Simulation summary

Q: What does r2SCAN+rVV10 give for the band of the scissor of NH2 bonded to Si (2 modes per cell) at the reacting site before the step N-H* + SiMe3Cl → N-SiMe2Cl* + CH4 on β-Si3N4(0001) with 6.0 NH2 and 6.0 NH per nm² (1.5 nm² cell) (remark: such values missed their lab check in r2SCAN+rVV10)?
A: The harmonic wavenumber of the band's lowest mode is 1524 cm-1 and the harmonic wavenumber of the band's highest mode is 1529 cm-1.

Q: What does r2SCAN+rVV10 give for the band of the O-H stretch of weakly hydrogen-bonded OH bonded to Si (2 modes per cell) at the reacting site after the step O-H* + Si(nPr)Cl3 → O-SiCl3* + C3H8 on α-cristobalite SiO2(101) with a single-silanol density of 4.9 nm⁻² (cell area 1.6 nm²) (remark: such values missed their lab check in r2SCAN+rVV10; the product may have lower forms)?
A: The harmonic wavenumber of the band's lowest mode is 3751 cm-1 and the harmonic wavenumber of the band's highest mode is 3763 cm-1.